First-principles data

compound, system, functional, remark, dissociation energy at 0 K [eV]
unimolecular decomposition of SF₄Br(g) to SF₄(g) and Br(g), -, ωB97M-V//ωB97X-D3(BJ), "not checked against measurements; a species has a lower, rearranged form; the neutral has a lower form", -0.88
gas-phase dissociation MgCl(SMe) → MgCl + SMe, -, CCSD(T)//ωB97X-D3(BJ), not checked against measurements, 3.20
unimolecular decomposition of TiF₂(OH)(g) to TiF(OH)(g) and F(g), -, PBE0-D3(BJ)//ωB97X-D3(BJ), not checked against measurements, 6.23
the gas-phase dissociation SF4Cl → SF4 + Cl, -, r²SCAN-D4//ωB97X-D3(BJ), not checked against measurements, 0.59
unimolecular decomposition of C₃H₆(g) to CH₃CCH₂(g) and H(g), parent molecule: propene, ωB97M-V//ωB97X-D3(BJ), not checked against measurements, 4.56
unimolecular decomposition of CrOCl(g) to CrCl(g) and O(g), -, ωB97M-V//ωB97X-D3(BJ), "not checked against measurements; unsure, as CCSD(T) disagrees", 4.64
reaction Al(SH)₃(g) → Al(SH)₂(g) + SH(g), -, r²SCAN-D4//ωB97X-D3(BJ), not checked against measurements, 3.81
unimolecular decomposition of SbOBr(g) to SbBr(g) and O(g), -, ωB97M-V//ωB97X-D3(BJ), not checked against measurements, 4.28
gas-phase dissociation AsH2Et → AsHEt + H, -, ωB97M-V//ωB97X-D3(BJ), not checked against measurements, 3.09
unimolecular decomposition of ZrCl₂(NH₂)(g) to ZrCl(NH₂)(g) and Cl(g), -, PBE0-D3(BJ)//ωB97X-D3(BJ), not checked against measurements; a ground state's spin is unsure, 5.37
gas-phase dissociation SnMe2(OMe)2 → SnMe2(OMe) + OCH3, -, r²SCAN-D4//ωB97X-D3(BJ), not checked against measurements, 3.18
gas-phase dissociation Si(OH)(OMe)3 → Si(OMe)3 + OH, -, B2GP-PLYP-D3(BJ)//ωB97X-D3(BJ), not checked against measurements, 5.84